Calculated properties

monoclinic HfO2(001) between Ti3AlC(001) electrodes, C atom (bonded to 6 Ti at 2.02 to 2.10 Å; 2.9 Å from the defect's centre; 2.0 Å into the electrode from the electrode's other outer plane) at interstitial H (4.1 Å into the electrode from the electrode's outer plane) in a stack; PBEsol ΔSCF on r²SCAN geometries (remark: atoms' shifts narrowly missed their lab check; one small model of the interface; the stack's own moments are left out); C 1s BE shift vs. the same atom without the defect: 0.03 eV; C 1s core-level shift in the initial-state approximation, with respect to the same atom in the absence of the defect: 0.03 eV; screening part of the defect-induced C 1s core-level shift (same atom, with vs. without the defect): 0.00 eV
β-Si3N4(0001) with 6.0 F and 6.0 NH per nm², surface F atom (bonded to Si, and to Al of the adsorbate; level with the adsorbate-free surface's top heavy atom) beside intact adsorbed AlCl3, 0.67 nm⁻² coverage; PBEsol ΔSCF on r²SCAN+rVV10 geometries (remark: its lab check passed, but had no case like this); F 1s BE (vs. E_vac of the adsorbate-free surface, one-point calibration to experiment): 693.30 eV
α-Al2O3 (R-3c), Ta_{Al}, charge -3, spin 1/2, about C1 symmetry, nucleus: Al with 3 O at 1.83 to 1.93 Å, 2.54 Å from the atom with the most spin; DD-PBE0 on HSE06 geometries (remark: this charge is never the stable one; the isotropic part lacks core polarization); ²⁷Al isotropic hyperfine coupling constant: -20.3 MHz; b(²⁷Al) = (A_∥ − A_iso)/2: 4.48 MHz
Rh (Fm-3m), Ru solute atom at the (111) surface, unreconstructed stepped (332) surface, 12.3 Å wide terraces, close-packed B steps with triangular microfacets, decorated with one Ru adatom every 8.0 Å along the edge; PBEsol; vertical position with respect to the bulk-terminated step edge (positive upward): -0.19 angstrom; lateral offset from the unrelaxed step edge toward the lower terrace: 2.14 angstrom; minimum Ru-Rh distance: 2.47 angstrom
amorphous InGaZnO_x (In/Ga/Zn molar ratio 3/2/1), O atom (bonded to 1 In and 2 Ga; 2.62 Å from the defect) at an O vacancy holding one H (charge -1; as H on metal; the missing O was bonded to 2 In and 2 Ga; nearest metals Ga at 1.7 Å, Ga at 1.9 Å, In at 2.9 Å, In at 3.4 Å and In at 3.4 Å); r2SCAN (remark: not checked against measurements; a learned potential made the glass; it may ionize in a larger cell; metals trap two of the electrons, and in HSE06 such forms are almost never as stable as charge +1; includes a lasting rearrangement of the glass; without the cell's charged background, about 0.2 eV higher per unit of positive charge; with the core hole its sign may differ); initial-state O 1s binding energy relative to the average for oxygen in the defect-free film: 0.01 eV; initial-state contribution to the O 1s binding energy shift, referenced to the same atom with no defect present: 0.05 eV
amorphous Ga-Zn-O with Ga:Zn = 1:1, Zn atom (bonded to 4 O; 2.69 Å from the defect) at interstitial H (charge -1; as H on metal; nearest metals Ga at 1.6 Å, Zn at 1.7 Å, Zn at 2.7 Å, Ga at 2.7 Å and Ga at 3.2 Å); r2SCAN (remark: not checked against measurements; a learned potential made the glass; usually not the lowest form at this charge; includes a lasting rearrangement of the glass; without the cell's charged background, about 0.2 eV higher per unit of positive charge; with the core hole its sign may differ); initial-state Zn 1s binding energy relative to the average for zinc in the defect-free film: 0.03 eV; initial-state contribution to the Zn 1s binding energy shift, referenced to the same atom with no defect present: 0.00 eV
clean InAs(110), etch step COF2(g) → COF (on 1 As) + F (on 1 In) (COF2 breaking its C-F bond), cell area 1.57 nm²; r²SCAN+rVV10 (remark: not checked against measurements); adsorption energy before reaction (negative if bound): -0.50 eV; reaction energy relative to the separated reactants: -1.00 eV
GaAs (F-43m), Bi substituting for As at the Ga core of the Lomer edge dislocation, Burgers vector 1/2⟨110⟩, line along ⟨110⟩, glide plane (001), core structure: 5/7 ring, one defect per 16.0 Å of line; HSE06 on r²SCAN geometries (remark: the same calculation in r2SCAN missed its lab check in Si; the crystal between the cell's cores is strongly sheared); dislocation binding energy for a Fermi level 0.28 eV above the valence band maximum, positive if attractive: 1.07 eV; dislocation binding energy for a Fermi level 0.69 eV above the valence band maximum, positive if attractive: 1.07 eV
HfO2 + 6.25 at.% In (cation basis), orthorhombic Pbca, antipolar, with 1.56% of O sites empty to balance the dopant charge, -2% biaxial strain relative to the polar phase's (001) plane, lowest-energy orientation for this phase, one Hf30In2O63 SQS cell; r2SCAN (remark: not checked against measurements); computed E_gap (counting any defect levels): 4.20 eV
uncovered Co(0001) substrate, recoil ejection of Co from the surface, outermost Co atom (9 Co–Co bonds to the surface) given a recoil energy of 6.708 eV along the outward normal, 0.63 nm² cell, 0 K, single trajectory; r²SCAN molecular dynamics; increase in potential energy at t = 12.77 fs: 0.54 eV; increase in potential energy at t = 23 fs: 1.18 eV; increase in potential energy at t = 36.3 fs: 2.15 eV; increase in potential energy at t = 48.68 fs: 3.03 eV; increase in potential energy at t = 65.88 fs: 4.07 eV; increase in potential energy at t = 86.93 fs: 5.02 eV
Nb4N3 (I4/mmm), H_{i} diffusion, over-barrier hopping only, fastest axis, (001) in-plane, in H2 at 1 bar, treated as a dilute solid solution with no compound precipitating; r²SCAN+rVV10 + harmonic transition-state theory on rescaled r²SCAN geometries and vibrations (remark: not checked against measurements; a lower path may have been missed; beyond the dilute limit, so only a formal value); log₁₀ of the permeability Φ (atoms m⁻¹ s⁻¹) at 100 °C: -20.0; log₁₀ of the permeability Φ (atoms m⁻¹ s⁻¹) at 400 °C: -2.2; log₁₀ of the permeability Φ (atoms m⁻¹ s⁻¹) at 800 °C: 6.1
zinc blende GaP, H_{i}-Te_{P} complex, charge +1, spin 1/2, about Cs symmetry, nucleus: Ga with 4 P at 2.34 to 2.38 Å and 1 H at 2.56 Å, 3.92 Å from the atom with the most spin, mean of 2 alike; HSE06 (remark: this charge is never the stable one; the isotropic part lacks core polarization); ⁶⁹Ga isotropic hyperfine coupling: 237 MHz; Ga-69 dipolar hyperfine constant A_dip (A∥ = A_iso + 2A_dip): 9.04 MHz
aqueous-phase reaction in which HO2⁻ oxidizes the Ge-Ge bond of the germanium model cluster Ge(OH)F2-GeH3, 1 M etchant, +3 explicit H2O, multi-step oxidation; ωB97M-V/C-PCM//B3LYP-D4 (remark: this method missed its lab check; the change with temperature is unreliable; B3LYP-D4 and ωB97M-V disagree, so the saddle may be misplaced; probably too high, as this functional overestimates saddles with a long O-O bond; ωB97M-V's barriers for Ge and SiGe are far above those from measured etch rates); lg(k/s⁻¹) per bond from Eyring theory at 80 °C and c(etchant) = 1 mol/L: 0.3
(101)-oriented alpha-cristobalite SiO2 with 4.9 Q3 Si-OH surface sites per nm², band of the Hf-O stretch of OH bonded to Hf (mixed with the motion of the slab's own bonds; the highest in wavenumber of 3 such; one mode per cell) at the reacting site before the step Hf-O-H* + InMe3 → Hf-O-InMe2* + CH4 (earlier: HfCl4 binds at O-H and loses Cl as HCl, then H2O replaces the grafted group's Cl with OH, releasing HCl (three times)), simulation cell of 1.6 nm²; PBEsol; mean length of the bonds involved in the stretch: 1.915 angstrom
thermal Mo(PF3)6–SiHCl3–H2 ABC ALD cycle for MoSi2 on the Mo/Si-terminated (110) face of tetragonal MoSi2, doses: 10 Pa for 2 s then 100 Pa for 10 s then 100 Pa for 10 s, with 5 s purges; a mean-field microkinetic model on r²SCAN+rVV10//rev-vdW-DF2 (worse than guessing on published processes) (remark: this model missed its lab check; some by-products' volatility is assumed; no growth of MoSi2; that may be false, as this functional puts deposition too far uphill); net Mo growth per cycle at 100 °C: 0.00 atoms/nm²; net Si growth per cycle at 100 °C: 0.00 atoms/nm²; net Mo growth per cycle at 200 °C: 0.00 atoms/nm²; net Si growth per cycle at 200 °C: 0.00 atoms/nm²; net Mo growth per cycle at 300 °C: 0.00 atoms/nm²; net Si growth per cycle at 300 °C: 0.00 atoms/nm²
m-HfO2, Mg_{Hf}, defect charge +1, spin moment 1 μ_B, 1×10²⁰ defects per cm³, phonon-electron scattering not included; PBEsol (partly with r²SCAN force constants) + T-matrix and Boltzmann transport (remark: the same calculation in r2SCAN missed its lab check on dopants that give free carriers; the defect's scattering is probably a little low; leaves out scattering by the defect's spin or reorientation; the host's anharmonic force constants fit less well than usual; rough, as a distortion around the defect is nearly unstable); average phonon-defect scattering rate at 1.5 THz: 120 ns⁻¹; average phonon-defect scattering rate at 2 THz: 140 ns⁻¹; average phonon-defect scattering rate at 3 THz: 84 ns⁻¹; average phonon-defect scattering rate at 4 THz: 110 ns⁻¹; average phonon-defect scattering rate at 6 THz: 140 ns⁻¹; average phonon-defect scattering rate at 8 THz: 140 ns⁻¹
4H-SiC, Ge_{Si}-B_{C} complex, 4H polytype, charge 0, spin 1/2, on the hexagonal site of Si and the quasi-cubic site of C, about C1 symmetry, nucleus: B with 3 Si at 1.91 to 1.98 Å and 1 Ge at 2.01 Å, part of the defect and with the most spin; HSE06 (remark: in a test radical the isotropic part was over 25% off the all-electron value); isotropic component of the boron-11 hyperfine interaction: 9.62 MHz; axial part b of the boron-11 hyperfine tensor (where A∥ = a + 2b): 22.0 MHz
zinc-blende InP (F-43m), Nb on In's site, in its lowest form at each charge; r2SCAN; transition level ε(2+/1+) measured from the VBM: 0.16 eV; pressure derivative of the (+2/+1) level position above the valence-band maximum: -21 meV/GPa; d(E_C − E_T)/dp, +2/+1 level: 106 meV/GPa
Y2O3(111) (bixbyite, clean surface), F atom (in F5Mo; bonded to Mo, and to Y of the surface) of reacted MoF6 (split into F5Mo (on O and Y) and F (on Y)), 0.52 nm⁻² coverage; r²SCAN on r²SCAN+rVV10 geometries (remark: other products may be lower); Bader atomic charge q(F) in the electronic ground state: -0.68 e
CH3C(CH)NCCHN adsorbed on the Co/Si-terminated CoSi2(110) surface; RPBE//rev-vdW-DF2 (remark: the same calculation in rev-vdW-DF2 missed its lab check); E_form (ref. CH4(g), NH3(g), H2(g)): 7.81 eV
a free-standing (210) film of 12 cation layers cut from antipolar orthorhombic (Pbca) ZrO2, indexed on a 10.1 × 5.3 × 5.1 Å cell, bare; r²SCAN+rVV10 (remark: this method missed its lab check); bulk-referenced out-of-plane strain between cation planes 1 and 2 (labeled from the surface, two-face average): -17.5 %; bulk-referenced out-of-plane strain between cation planes 2 and 3 (labeled from the surface, two-face average): 8.2 %; bulk-referenced out-of-plane strain between cation planes 3 and 4 (labeled from the surface, two-face average): -4.6 %; bulk-referenced out-of-plane strain between cation planes 4 and 5 (labeled from the surface, two-face average): 1.6 %; bulk-referenced out-of-plane strain between cation planes 5 and 6 (labeled from the surface, two-face average): -1.0 %; bulk-referenced out-of-plane strain between cation planes 6 and 7 (labeled from the surface, two-face average): 0.6 %
ordered Hf0.5Zr0.5O2 (Pc), Ti_{Hf}-La_{Hf} complex, ordered phase of the alloy, minimum-energy defect configuration at each q; HSE06 (remark: the pair may not be bound; the supercell may bias an open shell's anisotropy; not checked against measurements); strain derivative of the defect formation energy, dE_f/dε, for biaxial tension in the (001) plane, q = -3, E_F at the VBM: -241 meV/%; rate of change of formation energy with axial tensile strain, stress applied along [100] only, charge -3, electron chemical potential at the valence band maximum: -10 meV/%
SrO/BaO superlattice (rock salt, (111) orientation), R-3m symmetry, 2/2 cation layers per period, zero-stress geometry, a ≤ b ≤ c in pseudocubic notation, single-domain state at constant strain and 0 K; LDA (remark: not checked against measurements); mean static dielectric constant ε_0: 36.7; out-of-plane static relative permittivity: 33.1; static relative permittivity along the a axis: 36.7; ε_b(0): 36.7; static relative permittivity along the c axis: 36.7
Se-doped InGaZnO4 (R3m, 11.1% of Ga sites substituted, 1.4×10²¹ cm⁻³), crystalline, Ga and Zn in distinct layers, ordered neutral dopants, lattice constants fixed at pristine r2SCAN values, dopant site symmetry m, SOC neglected; r2SCAN (remark: not checked against measurements; another form is close in energy, and other methods may prefer it); computed ε̄_p(min) − E_V of the in-gap Se p level, minority spin: 2.04 eV; computed lowest energy of the minority-spin Se p-like state in the forbidden gap, measured from the valence-band maximum: 1.98 eV; computed upper band edge of the in-gap Se p level (minority spin) above the VB edge: 2.07 eV; filling of the minority-spin Se p level in the gap: 0.0 %; Se-projected weight of the minority-spin Se p level within the bandgap: 50 %
NH3 adsorbed on Mo(110) precovered with 1.8 CH2CHCHCH2 per nm², 1.12 nm² cell; RPBE//rev-vdW-DF2 (remark: the same calculation in rev-vdW-DF2 missed its lab check on clean surfaces; the layer has a lower arrangement that the search missed); adsorption energy (negative values indicate binding): -0.41 eV; ΔE_ads relative to the clean surface (positive = weaker adsorption): 0.26 eV
structurally distorted (100)-oriented cubic TaN with a bare surface, N atom (bonded to 2 C and Si) of intact adsorbed SiH3(NiPr2), 0.65 nm⁻² coverage; PBEsol ΔSCF on r²SCAN+rVV10 geometries (remark: not checked against measurements; the thin slab distorts; the surface is metastable, as it has a lower form; the slab is probably too thin, so it may be 0.4 eV off; at best metastable, as a reacted form is lower; the hole is probably overscreened in this small cell); vacuum-referenced N 1s BE shift (adsorbate-free substrate's work function added) from the gas-phase SiH3(NiPr2) value for N with bonds to 2 C and Si: -1.23 eV
amorphous InGaZnO_x (In/Ga/Zn molar ratio 4/1/1), O atom (bonded to 3 In and 1 Ga; 3.14 Å from the defect) at an O vacancy holding one H (charge +1; as H on metal; the missing O was bonded to 2 In and 1 Ga; nearest metals Ga at 1.7 Å, In at 2.4 Å, In at 2.6 Å, In at 3.3 Å and In at 3.6 Å); LAK on r²SCAN geometries (remark: such values missed their lab check; a learned potential made the glass; the sign means little, as η is near 1); C_Q(¹⁷O): -1.85 MHz
interstitially incorporated In in amorphous Ta40W35Si25, initial guess: largest voids, structure relaxed, mean across sites; PBEsol on r²SCAN geometries (remark: the same calculation in r2SCAN missed its lab check; a learned potential made the glass; some hops end in hardly any well; single hops understate the barrier to diffusion); min E_m (single hop): 1.56 eV
InGaZnO4 quenched into the amorphous state at 3 K ps⁻¹, O atom (neighbours Ga at 1.84 Å (which has 4 O), Ga at 1.97 Å (5 O), In at 2.15 Å (6 O)), quenched structure 8, no defects, broadening of 1 eV, energy axis shifted so the ZnO peak matches experiment; LAK with a full core hole on r²SCAN geometries (remark: such values missed their lab check; a learned potential made the glass); oxygen K-edge XAS onset (0.25 Mb cross-section threshold): 532.02 eV; E_centroid (O K-edge XAS, 528–548 eV): 538.81 eV; energy of the 1st of 4 peaks in the oxygen K-edge X-ray absorption spectrum: 534.3 eV; O K-edge NEXAFS peak energy (2nd peak out of 4): 537.0 eV; position of the 3rd of 4 oxygen K-edge X-ray absorption peaks: 539.5 eV; photon energy of the 4th of 4 absorption maxima at the oxygen K edge: 543.8 eV
NbC (Fm-3m), Sb_{Nb}, chemical-potential range limited by precipitation of the pure elements or by vacancies forming spontaneously, without other compounds as competing phases; optB86b-vdW on r²SCAN geometries (remark: not checked against measurements); solution energy of Sb under Nb-rich conditions, relative to bulk Sb: 4.79 eV; solution energy of Sb under C-rich conditions, relative to bulk Sb: 4.66 eV
gas-phase oxidative addition Ru(cymene) + HF → RuH(cymene)F, cymene: p-cymene; ωB97X-D3(BJ) (ωB97X-V for some structures); entropy of the singlet transition state for step 2 of 2 relative to the separated reactants at 298 K and 1 bar: -149.6 J/(mol K); ZPE contribution to ΔH‡ referenced to infinitely separated reactants (singlet channel, step 2 of 2): 0.8 kJ mol⁻¹
clean MgO(100), ligand transfer O* + CH3COCl → O-CO(CH3)* + Cl*, which hands Cl to a top Mg atom (originally bonded to 5 O), cell area 1.41 nm²; transition-state theory on RPBE//r²SCAN+rVV10 (remark: not checked against measurements); log10 of the gas-surface reaction rate per open site in s⁻¹ at 1 Torr and 150 °C, gas phase as the initial state: -7.2; log10 of the gas-surface reaction rate per open site in s⁻¹ at 1 Torr and 250 °C, gas phase as the initial state: -5.7; log10 of the gas-surface reaction rate per open site in s⁻¹ at 1 Torr and 350 °C, gas phase as the initial state: -4.7